First-principles data

PBE0-D3(BJ) on r2SCAN+rVV10 geometries predicts that the reaction Si-N + HBr → Si-Br + H-N of one molecule with one Si-N bond in hydrogenated a-SiCN containing 39 atom % H (Si36N22C28H54 supercell) (at one 1.77 Å bond picked as typical, with the attacked Si bonded to 3 N and 1 C, and the leaving N to 3 Si at angles of 118° and 122° to the bond) (remark: not checked against measurements; the glass is a bond-switching model; the molecule is no longer intact at the start) has an encounter complex energy relative to the infinitely separated molecule and glass of -0.78 eV.